Calculated properties

SCAN run on geikielite (MgTiO₃), P_{O} defect, 16.7% P doping finished: total spin magnetic moment of the cell = 1 Bohr magnetons, largest single-site spin moment (m_max) = 0.372 Bohr magnetons
r2SCAN meta-GGA run on 4H-SiC, N_{C} defect (site 2 of 2), 1 out of 16 (remark: doubtful) finished: total spin magnetic moment of the cell = 0.186 Bohr magnetons, largest single-site spin moment (m_max) = 0.013 Bohr magnetons
DFT-LDA run on rock-salt CsF (space group Fm-3m), neutral F vacancy, 32-atom cell (remark: doubtful) finished: total spin magnetic moment of the cell = 0.000 Bohr magnetons, largest single-site spin moment (m_max) = 0.000 Bohr magnetons
PBE+D3(BJ) run on ordered InSe₀.₇₅S₀.₂₅ (space group P3m1, #156), I_{S} defect, 1 out of 4 (remark: doubtful) finished: total spin magnetic moment of the cell = 0.112 Bohr magnetons, largest single-site spin moment (m_max) = 0.006 Bohr magnetons
r2SCAN meta-GGA run on GaInO₃ (space group R32, #155), Zn_{In} defect, 1 out of 8 finished: total spin magnetic moment of the cell = 1 Bohr magnetons, largest single-site spin moment (m_max) = 0.102 Bohr magnetons
PBE0 run on α-CaF₂, Se_{F} defect, 1 out of 16 finished: total spin magnetic moment of the cell = 1 Bohr magnetons, largest single-site spin moment (m_max) = 0.523 Bohr magnetons
DFT (PBEsol) run on ordered Ga₀.₄Al₀.₆P₀.₄As₀.₆ (space group Cm, #8), neutral V_{As} defect (site 2 of 3), supercell of 30 atoms finished: total spin magnetic moment of the cell = 0.990 Bohr magnetons, largest single-site spin moment (m_max) = 0.152 Bohr magnetons
DFT (PBEsol) run on ordered Cd₀.₂₅Zn₀.₇₅O (space group Pm, #6), Cu_{Cd} defect, 1 out of 4 finished: total spin magnetic moment of the cell = 1.074 Bohr magnetons, largest single-site spin moment (m_max) = 0.572 Bohr magnetons
DFT-LDA run on 2H-MoSSe (space group P63mc), neutral Mo-on-S antisite, 24-atom cell finished: total spin magnetic moment of the cell = 2 Bohr magnetons, largest single-site spin moment (m_max) = 1.885 Bohr magnetons
r2SCAN+D3(BJ) run on ordered Ge₀.₅Si₂.₅N₄ (space group Pm, #6), C_{N} defect (site 1 of 8), 1 out of 24 finished: total spin magnetic moment of the cell = 1 Bohr magnetons, largest single-site spin moment (m_max) = 0.389 Bohr magnetons
DFT (PBEsol) run on Ba₂LiOsO₆ (space group Fm3̄m, #225), Sr_{Ba} defect, 25% Sr doping finished: total spin magnetic moment of the cell = 0.000 Bohr magnetons, largest single-site spin moment (m_max) = 0.000 Bohr magnetons
r2SCAN meta-GGA run on α-CoSO₄, Cl_{O} defect (1-fold site), 1 out of 24 finished: total spin magnetic moment of the cell = 17 Bohr magnetons, largest single-site spin moment (m_max) = 2.563 Bohr magnetons
DFT (PBEsol) run on Li₅TaO₅ (space group C2/m, #12), F_{O} defect (site 2 of 3), 10% F doping (remark: doubtful) finished: total spin magnetic moment of the cell = 0.942 Bohr magnetons
r2SCAN+D3(BJ) run on KBe₂BO₃F₂ (space group R32, #155), P_{O} defect, 1 out of 12 finished: total spin magnetic moment of the cell = 1 Bohr magnetons, largest single-site spin moment (m_max) = 0.214 Bohr magnetons
DFT (PBE) run on Na₂PtC₂ (space group P3̄m1, #164), neutral V_{C} defect, supercell of 30 atoms finished: total spin magnetic moment of the cell = 2 Bohr magnetons, largest single-site spin moment (m_max) = 0.544 Bohr magnetons
DFT (PBE) run on Ti4NiAl11 (space group P4mm), neutral Al vacancy (site 7 of 7), 32-atom cell (remark: doubtful) finished: total spin magnetic moment of the cell = 0.717 Bohr magnetons